DFT results

DFT-PBE predicts that Ir2Cu (space group I4/mcm) has a density of states within about 0.2 eV of the Fermi level of 1.401 states/eV per atom.
DFT-PBEsol predicts that Au (space group Fm$\bar{3}$m, cubic) has a density of states within about 0.2 eV of the Fermi level of 0.284 states/eV per atom, a mean Fermi velocity of 13.36 10⁵ m/s, a shear modulus (Hill average) of 23.94 GPa, a Young's modulus (Hill average) of 68.68 GPa, an elastic constant C11 of 193.1 GPa and an elastic constant C12 of 166.3 GPa. When it is measured, the shear modulus is 27.9 GPa (polycrystal, cast block, average over directions, torsion), the Young's modulus is 77 GPa (298 K, commercially pure), the C11 is 186 GPa (fcc) and the C12 is 157 GPa (fcc, single crystal, 298 K).
DFT-PBEsol predicts that GePb (space group P6$_{3}$mc, hexagonal) (same cell size and shape as SnGe) has a density of states within about 0.2 eV of the Fermi level of 0.133 states/eV per atom.
revPBE predicts that Ru5Ni (space group P-6m2) has a density of states within about 0.2 eV of the Fermi level of 1.000 states/eV per atom.
DFT-PBE predicts that Ag$_{2}$NiZn (space group P4/mmm, tetragonal) has a density of states within about 0.2 eV of the Fermi level of 0.285 states/eV per atom and a mean Fermi velocity of 6.449 10⁵ m/s.
DFT-PBEsol predicts that Co$_{3}$Ir$_{3}$MoTa (space group Amm2, orthorhombic) (-0.75% (010) biaxial strain) has a density of states within about 0.2 eV of the Fermi level of 0.714 states/eV per atom, an energy relative to the unstrained cell of 3.012 meV/atom and a mean in-plane stress, positive in tension of -4.757 GPa.
BLYP gives GeNi$_{2}$ (space group P6$_{3}$/mmc, hexagonal) (+2% (0001) biaxial strain) a density of states within about 0.2 eV of the Fermi level of 0.689 states/eV per atom, an energy relative to the unstrained cell of 8.631 meV/atom and a mean in-plane stress, positive in tension of 5.357 GPa.
DFT-r2SCAN predicts that Be$_{2}$Ge (space group Fm$\bar{3}$m, cubic) has a density of states within about 0.2 eV of the Fermi level of 0.064 states/eV per atom.
DFT-PBE gives C$_{2}$Hf$_{2}$NNb (space group P3m1, trigonal) a density of states within about 0.2 eV of the Fermi level of 0.268 states/eV per atom, a Drude plasma energy (mean over directions) of 4.578 eV, a Drude plasma energy (in the basal plane) of 4.972 eV, a Drude plasma energy (along c) of 3.663 eV, a resistivity times mean free path, ρλ (mean over directions) of 14.89 10⁻¹⁶ Ω m² and a resistivity times mean free path, ρλ (in the basal plane) of 12.86 10⁻¹⁶ Ω m².
DFT (LDA) gives HfNZr (space group Cmmm, orthorhombic) a density of states within about 0.2 eV of the Fermi level of 0.470 states/eV per atom.
DFT-PBE gives MoSb$_{2}$ (space group Pnnm, orthorhombic) (+1.6% equibiaxial strain in (001), other strain components zero) a density of states within about 0.2 eV of the Fermi level of 0.905 states/eV per atom.
AM05 gives Ge$_{4}$PdPt$_{3}$ (space group Pm, monoclinic) a density of states within about 0.2 eV of the Fermi level of 0.266 states/eV per atom.